| compound | space group | case | theory | remark | result |
|---|---|---|---|---|---|
| wurtzite AlN with 25% Fe on the cation sublattice | - | single-domain, fully relaxed Al₃₆Fe₁₂N₄₈ supercell, one special quasi-random structure | DFT-r2SCAN | not checked against measurements; an electronic state is unsure | piezoelectric tensor element e33 1.32 C/m2; piezoelectric tensor element e31 -0.51 C/m2; piezoelectric tensor element e15 -0.22 C/m2; effective e31 of a clamped film -0.98 C/m2 |
| monoclinic HfO2 | P21/c | In on Hf's site next to La on Hf's site, charge -1, spin 1/2, about C1 symmetry, nucleus: In with 6 O at 2.08 to 2.26 Å, part of the defect, 2.69 Å from the atom with the most spin | PBEsol on HSE06 geometries | this charge is never the stable one; the isotropic part lacks core polarization | isotropic part of the ¹¹⁵In hyperfine interaction -59.0 MHz; anisotropic ¹¹⁵In hyperfine interaction constant b (A∥ = a + 2b) -0.96 MHz |
| Ta₃B₄ | No. 71 | (110) single crystal, transport along [1-10], fully diffuse surface scattering (p = 0) | r²SCAN + a Boltzmann size-effect model | not checked against measurements; its bulk resistivity comes from a calculation that missed its lab check | square-wire resistivity at 295 K and 5 nm linewidth 24.2 uOhm cm; square-wire resistivity at 295 K and 10 nm linewidth 16.6 uOhm cm; square-wire resistivity at 295 K and 20 nm linewidth 12.6 uOhm cm |
| O vacancy close to the SiO₂/Si₀.₂₅Ge₀.₇₅(001) interface, with unstrained Si₀.₂₅Ge₀.₇₅ | - | 0.1 Å into the Si0.25Ge0.75 from interface 1, total charge +1, reaction: Si-H-Si → Si-Si + H on a nearby anion | HISS + transition-state theory with a kT/h prefactor | one path at one site in one model; the products have a lower arrangement; not checked against measurements | log10 of the backward rate constant in s⁻¹, including ZPE correction, at 125 °C -3.4; log10 of the backward rate constant in s⁻¹, including ZPE correction, at 400 °C 3.5 |
| gallium nitride (GaN) | - | substitutional P impurity at the N site adjacent to H in an interstitial position (P_N–Hᵢ), total magnetic moment 1 μB for q = 0 and 0 μB for q = -1, metastable configuration at q = 0 | DFT-HSE06 | one charge is never the lowest (negative U); such values missed their lab check | photoluminescence linewidth at 0 K for recombination of a valence-band hole with the defect in charge state -1 0.37 eV |
| amorphous In-Ga-Zn oxide (In:Ga:Zn = 1:1:2) | - | Zn atom (bonded to 3 O and 1 H; to 4 O without the defect; 1.81 Å from the defect) at interstitial H (charge -1; as H on metal; nearest metals Zn at 1.7 Å, Zn at 1.8 Å, Zn at 2.8 Å, Zn at 3.0 Å and In at 3.0 Å) | LAK on r²SCAN geometries | such values missed their lab check; a learned potential made the glass; usually not the lowest form at this charge | ⁶⁷Zn C_Q 17.8 MHz |
| the reaction Ru(dmbd)(CO)3* → Ru(CH3C(CH2)C(CH2)CH2)(CO)3* + H* on Ru(10-15) precovered with 5.9 CO per nm² | - | 1.69 nm² cell, dmbd: 2,3-dimethylbutadiene | harmonic transition-state theory on r²SCAN+rVV10//rev-vdW-DF2 | the same calculation in rev-vdW-DF2 missed its lab check on clean surfaces' barriers; any barrier to entering the layer is left out; may be too fast, as any rise to the separated fragments isn't counted | log10 of the reactive sticking probability at 300 °C, assuming no blocking by the layer 0.0 |
| Hf₀.₅Zr₀.₅O₂ (polar orthorhombic, No. 29) doped with Y and W on 6.25% and 3.12% of the cation sites respectively | - | σ = 0, Zr₁₅Hf₁₄Y₂WO₆₄ SQS (one configuration), monodomain, direction 1 = longest axis, direction 3 = +P defined from the fluorite structure | DFT-HSE06 | not checked against measurements | piezoelectric strain constant d33 -1.7 pm/V; piezoelectric strain constant d31 -5.7 pm/V; piezoelectric strain constant d32 -2.0 pm/V; piezoelectric strain constant d15 -4.4 pm/V; piezoelectric strain constant d24 6.2 pm/V; d33,f (clamped film, along c) -3.69 pm/V |
| α-quartz silica | - | substitutional B impurity at the Si site adjacent to a substitutional Zr impurity at the Si site (B_Si–Zr_Si), charge 0, spin 1/2, about C1 symmetry, nucleus: Si with 4 O at 1.60 to 1.62 Å, 3.32 Å from the atom with the most spin | DFT-HSE06 | the isotropic part lacks core polarization | ²⁹Si Fermi contact term 0.58 MHz; b(²⁹Si) (A∥ = a + 2b) -0.32 MHz |
| tetragonal (P42/nmc) ZrO2 with Sc on 12.5% of the cation sites and compensating vacancies on 3.12% of the O sites | - | clamped to the polar phase's (111) plane at +2% biaxial strain, in its own lowest orientation, one quasi-random Zr28Sc4O62 cell | DFT-PBEsol | not checked against measurements; the tetragonal cell is distorted, and is tetragonal only on average | mean high-frequency relative permittivity 5.39 |
| NH₃ adsorbed on the (211) face of rhodium with an existing adlayer of 1.7 acac/nm² | - | 1.78 nm² cell, acac: acetylacetonate | rev-vdW-DF2 | this method missed its lab check on clean surfaces | binding energy to the surface (negative if bound) -1.37 eV |
| reaction HfH(cyclo[CCHCHCHCH])* → Hf(cyclo[CCHCHCHCH])* + H* on Hf/N-terminated HfN(100) | - | - | rev-vdW-DF2 | this method puts whole depositions too far uphill | surface reaction energy ΔE, each adsorbate in its own cell 0.98 eV |
| (100) surface of LiF | - | ligand transfer F* + HCOOH → HCOO* + HF, which hands HCOO to a top Li atom (originally bonded to 5 F), 1.18 nm² supercell | RPBE//r²SCAN+rVV10 | not checked against measurements | E_ads of the reactant prior to reaction (more negative = stronger binding) -0.19 eV |
| silicon (Si) | - | substitutional Te (Te_Si), charge state q = 0 | HSE06 (partly with r²SCAN force constants) + T-matrix | not checked against measurements; rough, as its electronic state depends on the k-points; the force constants are rough | ν_res, lowest resonant scattering frequency of phonons, sharp or broad, from phase shifts 2.2 THz |
| homogeneous gas reaction in which WH₃(O)F and BH₃ swap ligands to yield WH₄(O) and BH₂F | - | - | collision-limit rate theory on ωB97M-V//ωB97X-D3(BJ) | not checked against measurements; no saddle was found, and the real rate may be far lower | log10 P_rxn per collision (upper limit, 100 °C, high-P limit) -5.8; log10 P_rxn per collision (upper limit, 200 °C, high-P limit) -4.4; log10 P_rxn per collision (upper limit, 300 °C, high-P limit) -3.6; log10 P_rxn per collision (upper limit, 400 °C, high-P limit) -2.9 |
| Cu₂Al₃ | No. 164 | freestanding (11-20) thin film (t = 0.41 nm), 2 atomic layers thick, [1-100] transport direction, T = 300 K | DFT-r2SCAN | not checked against measurements | Sharvin conductance per unit width 3.98 G₀/nm; area-specific ballistic conductance G_bal/A 0.753 ×10¹⁵ S/m²; ballistic conductance per unit area relative to bulk 1.35; relative conductivity σ/σ_bulk (constant-τ approximation, same τ for both) 1.10 |
| amorphous Ga2O3 | - | O atom (bonded to 3 Ga; 3.63 Å from the defect) at an O vacancy with one H 2.5 Å away (charge -1; as H on metal; the missing O was bonded to 3 Ga; the metals nearest to the vacant site are Ga at 1.1 Å, Ga at 1.6 Å, Ga at 2.5 Å, Ga at 3.1 Å and Ga at 3.4 Å) | HSE06 on r²SCAN geometries | such values missed their lab check; a learned potential made the glass; metals trap two of the electrons | nuclear quadrupole coupling constant C_Q of ¹⁷O 4.35 MHz |
| Ti substituting for Al at the Σ11 (113)[1-10] symmetric tilt grain boundary of L1₂ Al₃Sc | - | with 0.9 solute atoms per square nanometre | DFT-PBEsol | the functionals differ on the solute's moment | magnetic moment of the Ti impurity 0.78 μB |
| amorphous In-Ga-Zn oxide (In:Ga:Zn = 2:3:1) | - | O atom (bonded to 2 In, 1 Ga and 1 Zn; to 1 In, 1 Ga and 1 Zn without the defect; 3.74 Å from the defect) at interstitial H (charge -1; as a hydroxyl; nearest metals Zn at 2.4 Å, In at 2.5 Å, In at 2.5 Å, Ga at 2.7 Å and Ga at 2.7 Å) | DFT-r2SCAN | not checked against measurements; a learned potential made the glass; metals trap two of the electrons, and in HSE06 such forms are almost never as stable as charge +1; without the cell's charged background, about 0.2 eV higher per unit of positive charge; with the core hole its sign may differ | O 1s XPS binding energy shift (initial-state approximation) referenced to the mean of all O sites in the defect-free film 0.31 eV; O 1s binding energy shift without final-state effects, relative to the same atom in the absence of the defect 0.14 eV |
| amorphous gallium zinc oxide with an atomic Ga:Zn ratio of 1:1 | - | O atom (bonded to 1 Ga and 2 Zn; 2.71 Å from the defect) at an O vacancy with one H 2.2 Å away (charge -1; as H on metal; the missing O was bonded to 2 Ga and 2 Zn; the metals nearest to the vacant site are Ga at 1.4 Å, Ga at 1.6 Å, Zn at 2.1 Å, Zn at 2.6 Å and Zn at 2.7 Å) | HSE06 on r²SCAN geometries | such values missed their lab check; a learned potential made the glass; metals trap two of the electrons | nuclear quadrupole coupling constant C_Q of ¹⁷O 5.10 MHz |
| tantalum nitride (TaN) | No. 189 | bound P–vacancy pair, with the vacancy on the Ta site,, most favorable of the nonequivalent Ta sites, P in 3-fold N coordination, counting the cost of creating the vacancy, chemical potentials of P from gaseous P2 and of Ta from its elemental phase | PBEsol on rescaled r²SCAN geometries | not checked against measurements | solution energy E_sol excluding zero-point energy 2.63 eV; solution energy including r2SCAN zero-point energy 2.68 eV |
| amorphous In-Ga oxide (In:Ga = 3:1) | - | In atom (bonded to 6 O; 3.50 Å from the defect) at an O vacancy holding two H (charge +2; as one H on metal and a hydroxyl; the missing O was bonded to 2 In and 2 Ga; nearest metals Ga at 1.8 Å, In at 2.4 Å, Ga at 2.4 Å, In at 2.4 Å and Ga at 3.4 Å) | HSE06 on r²SCAN geometries | such values missed their lab check, which had only other elements; a learned potential made the glass | ¹¹⁵In nuclear quadrupole coupling constant (C_Q) 106 MHz |
| β-Si₃N₄(0001) termination carrying 6.0 OH + 6.0 NH per nm² | - | Cl atom (bonded to B; one of 2 alike) of intact adsorbed BCl3, adsorption density 0.67 nm⁻² | r²SCAN ΔSCF on r²SCAN+rVV10 geometries | not checked against measurements; the surface is metastable, as it has a lower form; a bond of the surface opens | ΔBE(Cl 2p3/2) vs. Cl bonded to B in BCl₃(g) -2.73 eV; initial-state contribution to the chlorine 2p3/2 chemical shift from chlorine bonded to boron in BCl₃ vapour -1.63 eV; final-state term of ΔBE(Cl 2p3/2) vs. gas-phase BCl₃ (reference Cl bonded to B) -1.10 eV |
| amorphous InGaZnO4 (cooled at 270 K/ps) | - | In atom (with a share of the trapped electrons; neighbours O at 2.10, 2.13, 2.26 and 2.47 Å; nearest metal In at 2.75 Å; 2.95 Å from the defect) at interstitial H (charge -1; as a hydroxyl; nearest metals Zn at 2.3 Å, Zn at 2.4 Å, In at 3.0 Å, Ga at 3.0 Å and In at 3.0 Å) | DFT-r2SCAN | a learned potential made the glass; metals trap two of the electrons, and in HSE06 such forms are almost never as stable as charge +1 | change in atomic-sphere s occupancy Δn_s (same atom, with the defect minus without) 0.16 |